Relaxed structures from a DFT study of Ti on Si's site next to interstitial H in SiC (P63mc)

They can include metastable forms and reference structures, such as a clean host or a free molecule. Learned potentials proposed many of the starting structures, and made any amorphous part.

A periodic cell (C80HSi79Ti, net moment 1 μB), relaxed in HSE06:
161
Lattice="-6.1558 10.6622 0 7.6948 -2.6655 -10.0772 -12.3116 -5.3311 0" pbc="T T T"
Si -0.001 -5.33 -10.075
Si -4.617 -2.665 -10.071
Si 1.54 -2.662 -10.075
Si 4.621 -2.663 -10.075
Si -4.617 2.664 -10.075
Si -1.536 2.665 -10.075
Si 0.005 5.333 -10.074
C -6.157 -5.341 -8.2
C -3.076 -5.341 -8.202
C -7.705 -2.662 -8.201
C -4.618 -2.666 -8.163
C -1.529 -2.661 -8.2
C 1.543 -2.663 -8.187
C 4.618 -2.666 -8.187
C -9.234 0.001 -8.19
C -6.164 0.006 -8.202
C -3.07 0.007 -8.2
C 0.005 0.003 -8.193
C 3.08 0.001 -8.188
C -10.771 2.665 -8.19
C -7.695 2.665 -8.192
C -4.617 2.665 -8.186
C -1.536 2.668 -8.188
C 1.537 2.668 -8.191
C -6.156 5.331 -8.186
C -3.077 5.33 -8.19
C 0.003 5.331 -8.186
Si -4.616 -6.221 -7.562
Si -6.186 -3.571 -7.577
Si -3.052 -3.568 -7.58
Si 0.006 -3.553 -7.556
Si -7.696 -0.888 -7.563
Si -4.617 -0.859 -7.58
Si -1.534 -0.885 -7.565
Si 1.541 -0.887 -7.558
Si 4.615 -0.893 -7.557
Si -9.233 1.777 -7.559
Si -6.158 1.78 -7.558
Si -3.074 1.782 -7.555
Si 0 1.779 -7.558
Si 3.072 1.778 -7.559
Si -7.693 4.439 -7.558
Si -4.615 4.443 -7.557
Si -1.537 4.445 -7.558
Si 1.54 4.443 -7.557
Si -3.075 7.106 -7.558
Si 0.002 7.108 -7.558
C -7.708 -6.244 -5.663
C -9.262 -3.553 -5.664
C -6.293 -3.633 -5.714
C -2.967 -3.628 -5.717
C -10.774 -0.887 -5.662
C -7.699 -0.888 -5.666
C -1.524 -0.88 -5.674
C 1.542 -0.888 -5.664
C -4.626 -0.755 -5.717
C -12.308 1.777 -5.663
C -9.233 1.777 -5.663
C -6.164 1.791 -5.664
C -3.066 1.798 -5.662
C -0.004 1.781 -5.663
C -10.773 4.439 -5.666
C -7.685 4.428 -5.664
C -4.615 4.442 -5.663
C -1.534 4.45 -5.663
C -6.13 7.11 -5.662
C -3.073 7.101 -5.664
Ti -4.629 -2.673 -5.121
Si -6.173 -5.36 -5.04
Si -7.729 -2.666 -5.04
Si -1.517 -2.664 -5.039
Si -12.31 0.003 -5.04
Si -9.237 0.002 -5.04
Si -6.171 0.024 -5.04
Si -3.067 0.018 -5.039
Si 0.006 0.004 -5.042
Si 3.076 -0.001 -5.041
Si -10.772 2.662 -5.04
Si -7.695 2.665 -5.038
Si -4.615 2.668 -5.041
Si -1.535 2.676 -5.038
Si 1.526 2.669 -5.038
Si -9.219 5.307 -5.041
Si -6.151 5.332 -5.042
Si -3.077 5.329 -5.04
Si -4.604 7.997 -5.04
Si -1.54 7.983 -5.038
H -3.218 -1.858 -4.39
C -9.231 -5.33 -3.152
C -7.7 -2.665 -3.151
C -6.156 0.004 -3.151
C 0.002 0.001 -3.152
C -7.694 2.666 -3.15
C -4.617 2.667 -3.152
C -12.313 5.326 -3.151
C -9.23 5.328 -3.151
C -6.154 5.331 -3.152
C -3.077 5.331 -3.15
C -4.61 7.998 -3.152
C -10.775 -2.663 -3.149
C -4.626 -2.671 -3.066
C -12.31 0.002 -3.15
C -9.234 0.001 -3.149
C -3.073 0.018 -3.138
C -13.849 2.662 -3.149
C -10.771 2.665 -3.15
C -1.535 2.671 -3.149
C -7.676 7.993 -3.137
Si -10.771 -4.442 -2.522
Si -7.694 -4.442 -2.52
Si -12.311 -1.773 -2.517
Si -9.237 -1.776 -2.519
Si -6.167 -1.769 -2.511
Si -3.069 -1.772 -2.504
Si -13.849 0.886 -2.518
Si -10.773 0.889 -2.518
Si -7.695 0.892 -2.519
Si -4.616 0.893 -2.517
Si -1.533 0.895 -2.517
Si -15.386 3.555 -2.522
Si -12.312 3.55 -2.519
Si -9.23 3.553 -2.519
Si -6.154 3.555 -2.521
Si -3.078 3.554 -2.521
Si -10.772 6.206 -2.511
Si -7.69 6.218 -2.517
Si -4.616 6.221 -2.523
Si -6.146 8.886 -2.516
C -10.771 -4.444 -0.629
C -12.311 -1.775 -0.621
C -9.234 -1.776 -0.626
C -6.161 -1.772 -0.616
C -13.85 0.887 -0.622
C -10.773 0.889 -0.621
C -7.692 0.892 -0.627
C -4.615 0.889 -0.622
C -1.534 0.889 -0.625
C -15.389 3.556 -0.629
C -12.311 3.553 -0.626
C -9.23 3.555 -0.627
C -6.153 3.556 -0.626
C -3.077 3.554 -0.627
C -13.848 6.221 -0.625
C -10.771 6.212 -0.616
C -7.694 6.22 -0.623
C -4.618 6.222 -0.629
C -9.224 8.89 -0.608
C -6.151 8.887 -0.623
Si -12.308 -5.331 -0.001
Si -10.771 -2.669 -0.008
Si -9.229 0.002 -0.007
Si -13.853 2.668 -0.009
Si -10.768 2.669 -0.006
Si -7.691 2.668 -0.003
Si -4.615 2.667 -0.001
Si -1.539 2.663 -0.007
Si -15.388 5.332 -0.004
Si -6.155 5.333 -0.002
Si -3.082 5.333 -0.008
Si -10.77 7.997 -0.005
Si -4.615 7.998 -0.002
